Simulation summary

Calculations on the (110) surface plane of tetragonal NiTi2W (P4/mmm) (6.6-Å-thick slab) with hybrid DFT (HSE06) (remark: doubtful: it includes the strain energy of another functional's geometry) yield a γ_surf of 2.58 J/m².

Calculations on the (0001) surface plane of rhombohedral Mo4Ta3 (R-3m) (6.5-Å-thick slab) with HISS (remark: doubtful: it includes the strain energy of another functional's geometry) yield a γ_surf of 4.20 J/m².

Calculations on the (11-20) surface of GaAl3P2As2 (P3m1) (7.9 Å film) with hybrid DFT (HSE06) yield a γ_surf of 0.75 J/m².

Calculations on the (11-20) surface plane of trigonal Be2HgTe4Zn (P3m1) (4.2-Å-thick slab) with r²SCAN+SOC (remark: doubtful: it includes the strain energy of another functional's geometry) yield a γ_surf of 0.16 J/m².

With DFT (PBEsol), we obtain for the (100) surface plane of tetragonal AlCaPt2Si (P4/nmm) (8.3-Å-thick slab) a γ_surf of 1.25 J/m².

With DFT (LDA), we obtain for the (10-10) surface plane of trigonal Ag5Cu (P-3m1) (12.3-Å-thick slab) (remark: doubtful: it includes the strain energy of another functional's geometry) a γ_surf of 1.26 J/m².

With hybrid DFT (HSE06), we obtain for the (100) surface of Ba2CdSb2 (Cmc21) (4.9 Å film) a γ_surf of 0.51 J/m².

With DFT (LDA), we obtain for the (010) surface plane of orthorhombic N3WY (Pmc21) (17.7-Å-thick slab) (remark: doubtful: it includes the strain energy of another functional's geometry) a γ_surf of 1.26 J/m².

Calculations on the (010) surface plane of orthorhombic CoNiSi2 (Pmc21) (11.5-Å-thick slab) with r²SCAN+rVV10 (remark: doubtful: it includes the strain energy of another functional's geometry) yield a γ_surf of 3.52 J/m².

With r²SCAN+D3(BJ), we obtain for the (101) surface of Ag4Cu (P4/nmm) (11.3 Å film) a γ_surf of 1.48 J/m².

With hybrid DFT (HSE06), we obtain for the (11-20) surface plane of rhombohedral AlBaSrZn (R3m) (8.9-Å-thick slab) (remark: doubtful: it includes the strain energy of another functional's geometry) a γ_surf of 0.56 J/m².

With DFT (r2SCAN), we obtain for the (10-10) surface plane of trigonal AuCuPd6Sn4 (P-3m1) (7.8-Å-thick slab) a γ_surf of 1.04 J/m².

Calculations on the (110) surface of CaGaI3 (C2/m) (12.9 Å film) with PET-OMAD-S (machine-learned potential) yield a γ_surf of 0.17 J/m².

Calculations on the (110) surface plane of tetragonal GeN2Sr (I-42d) (4.0-Å-thick slab) with vdW-DF-cx (remark: doubtful: it includes the strain energy of another functional's geometry) yield a γ_surf of 1.26 J/m².

With DFT (r2SCAN), we obtain for the (100) surface plane of monoclinic chromium diphosphide (C2/m) (10.6-Å-thick slab) a γ_surf of 1.53 J/m².

Calculations on the (111) surface of MgPt3 (Pm-3m) (4.5 Å film) with DFT (r2SCAN) yield a γ_surf of 1.67 J/m².